WC gives rock-salt ZrN a formation energy per atom of -1.95 eV/atom. Experiment gives it a formation enthalpy of -87 kcal/mol (298 K).
DFT-PBE gives CaCu2 (#139) a formation energy per atom of -0.01 eV/atom.
PET-OMat-S (machine-learned potential) predicts that VFeP (#216) has a formation energy per atom of -0.70 eV/atom.
DFT-PBEsol predicts that NaBiTe2 (#166) has a formation energy per atom of -0.52 eV/atom.